| Crystal | Space group | Method | Bulk modulus [GPa] |
|---|---|---|---|
| La2PdGa | Amm2 | DFT-r2SCAN | 53 |
| TiRu2Al2 | I4/mmm | DFT-r2SCAN | 203 |
| PtZn3 | Cm | DFT-r2SCAN | 135 |
| Bi2VSbO6(SeO4)2 | P-31c | r2SCAN+rVV10 | 58 |